First-principles data

Mg₄HgAl₂Te₈ (I-4m2) by r2SCAN+rVV10, without spin-orbit coupling, averaged at 300 K, over all directions -> direction-averaged hole mass 1.77 mₑ